Computed values

Task: estimate the ωB97X-D3(BJ) result for the activated complex through which PtCl2(CO)2 and SiH2Cl2 exchange ligands in the gas phase to form PtHCl(CO)2 and SiHCl3 (singlet path).
Answer: d(Si–Cl) of the forming bond 2.50 Å and Mayer's bond order for the nascent silicon-chlorine bond 0.50

Q: What does HSE give for Hf0.5Zr0.5O2:Zn (Pca2₁, 6.25% cation-site substitution, 3.12% of O sites vacant for charge balance) (stress-free, one quasi-random Hf15Zr15Zn2O62 cell)?
A: The εr^S (static, mean) is 23.0, the long-axis (a) static dielectric constant, strain-clamped is 19.9, the static dielectric constant along b at fixed strain is 23.7 and the polar-axis (c) static dielectric constant, strain-clamped is 25.4.

Task: estimate the ωB97X-D3(BJ) result for gaseous Ni(NH3) (name: amminenickel) (remark: a ground state's spin is unsure).
Answer: charge on the Ni atom from Hirshfeld population analysis (HPA) -0.23 e and Hirshfeld charge on the NH3 ligand 0.23 e

Q: What does r2SCAN+rVV10 give for an O atom (bonded to H and C) of intact adsorbed hexafluoroacetylacetone (enol) on bare RuAl(110) (coverage 1.00 per nm²)?
A: The length of the O–H bond is 0.97 Å, the length of the O–C bond is 1.42 Å and the height h above the top non-H atom of the adsorbate-free slab is 2.5 Å.

Q: What does r2SCAN on r2SCAN+rVV10 geometries give for a surface Cu atom (bonded to 9 Cu, and to N of the adsorbate; 0.2 Å above the adsorbate-free surface's top heavy atom) beside intact adsorbed NMe3 on clean Cu(111) (coverage 1.14 per nm²)?
A: The ground-state Bader charge of Cu is 0.15 e and the final-state Bader charge of Cu, including the core-hole charge is 0.65 e.

Q: What does ωB97M-V//r2SCAN+rVV10 give for pyridine adsorbed on fluorinated rutile SnO2(110), with 4.7 terminal F and 4.7 bridging F per nm² (coverage 0.78 per nm², intact) (remark: not checked against measurements; depends on the slab's thickness)?
A: The adsorption energy (negative if bound) is -1.24 eV.

Q: What does r2SCAN+rVV10 give for Mo_5 on clean monoclinic HfO2(-111) (lowest flat-lying form)?
A: The shortest intracluster Mo–Mo distance is 2.14 Å, the nearest-neighbor distance to a surface O atom is 2.07 Å, the Bader net charge on the supported cluster (positive = electron-deficient) is 0.81 e, the ms of the cluster (Hirshfeld, net) is 0.0 Bohr magnetons and the E_adh (vs. isolated cluster at its as-adsorbed geometry, positive if bound) is 8.08 eV.

Task: estimate the HSE result for In on Li's site in ferroelectric LiNbO3 in R3c.
Answer: zero-phonon line energy E_ZPL for capture of a hole by the defect with charge +1 4.53 eV, relaxation energy for hole capture in charge state +1 0.58 eV, average phonon energy ⟨ħω⟩ for hole trapping at a defect of charge +1 81 meV, Huang–Rhys factor S (lower bound, hole capture, q = +1) 7.2, classical hole capture barrier (q = +1) 6.69 eV and photoluminescence peak energy for radiative recombination of a valence-band hole with the defect in charge state +1 3.94 eV

Task: estimate the HSE06 on r2SCAN geometries result for an O atom (neighbours Ga at 1.88 Å (which has 4 O), Zn at 1.98 Å (4 O), Zn at 2.05 Å (3 O), In at 2.42 Å (5 O); 2.87 Å from the defect) at an O vacancy (charge +1; the missing O was bonded to 1 In and 3 Zn; nearest metals Zn at 1.9 Å, Zn at 2.1 Å, In at 2.1 Å, Zn at 2.5 Å and Ga at 3.3 Å) in amorphous InGaZnO4 (remark: not checked against measurements; a learned potential made the glass; it may ionize in a larger cell; this form is never the stable one in HSE06).
Answer: ¹⁷O isotropic hyperfine coupling constant -150 MHz, principal ¹⁷O hyperfine coupling constant of smallest magnitude -141 MHz, oxygen-17 principal hyperfine parameter A of intermediate magnitude -142 MHz and largest-magnitude principal value of the ¹⁷O hyperfine tensor -167 MHz

Q: What does PBE0-D3(BJ)//ωB97X-D3(BJ) give for the gas-phase ion-pair formation e⁻ + InMe2(CF3) → InMe2⁺ + CF3⁻ + e⁻ (remark: not checked against measurements)?
A: The thermochemical threshold at 0 K is 6.94 eV.

Q: What does transition-state theory on optB88-vdW//r2SCAN+rVV10 give for the reaction MoCl4* + H2 → MoHCl3* + HCl on surface product of MoCl5 + N-H* → N-MoCl4* + HCl on a-Si3N4 with 4.3 NH2 and 4.3 NH sites per square nanometer (1.16 nm² cell, gas at 10 Pa) (remark: not checked against measurements; its edge-sharing tetrahedra may be unusually reactive; one patch of a glass that a learned potential made; the adsorbed by-product has given its proton to another atom; the precursor's own reaction is doubtful; the slab has a lower form)?
A: The log kb (base 10, backward reaction, s⁻¹) at 250 °C is 10.8.

Task: estimate the r2SCAN+rVV10 result for one HCl molecule in hybrid organosilica glass (SiCOH) with CH2 substituted for one in four bridging oxygens (simulation cell Si32C16O48H32) (at one cell's bottleneck, in a ring of 10 Si, 3 C and 7 O atoms, centred 1.3 Å from the nearest atom of the undisturbed glass, closest contact H to O 1.71 Å) (remark: not checked against measurements; the glass is a bond-switching model; the top is approximate, as no saddle converged).
Answer: overall permeation barrier along the optimal minimum-energy path (MEP) through the glass, referenced to the isolated gas species 1.11 eV, energy barrier for diffusion along the easiest path through the glass (highest point minus lowest-energy site) 1.62 eV and zero-point energy correction to the permeation barrier 0.07 eV

Task: estimate the DD-r2SCAN result for the point defect As_O in β-gallium oxide (on the O site with 3 Ga neighbours at a mean 1.91 Å, net spin 0 μB at charge +1 and 1 μB at charge 0, in a metastable form at charge +1) (remark: one charge is never the lowest (negative U)).
Answer: total mass-weighted distortion ΔQ (+1/0) 5.31 amu^½ Å and largest atomic displacement between the +1 and 0 charge states 0.76 Å

Task: estimate the ωB97X-D3(BJ) result for gaseous Zr(NCO)(OMe)3 (name: (isocyanato)trimethoxozirconium).
Answer: charge on the Zr atom from Hirshfeld population analysis (HPA) 0.90 e, Hirshfeld charge on the isocyanato ligand -0.34 e and net charge of each methoxo ligand from Hirshfeld analysis -0.19 e

Task: estimate the r2SCAN+rVV10 result for MoCl5 adsorbed on a full inhibitor layer of butylphosphonic acid (bound by BuPO3H2 → PC4H10O3* + ½ H2; 5.9 per nm²) on clean Mo(110) (1.54 nm² cell) (remark: not checked against measurements; the adsorbed precursor is ionized, so this holds only at about one per cell).
Answer: molecular ΔE_ads (negative for binding) -1.65 eV

Task: estimate the optB88-vdW//r2SCAN+rVV10 result for tetrakis(tert-butoxo)hafnium adsorbed on a full inhibitor layer of butylphosphonic acid (bound by BuPO3H2 + OH* → PC4H10O3* + H2O; 3.4 per nm²) on amorphous SiO2 with 4.1 OH per nm² (1.45 nm² cell) (remark: not checked against measurements; crowded by its periodic images; one patch of a glass that a learned potential made; the slab has a lower form).
Answer: molecular ΔE_ads (negative for binding) -1.55 eV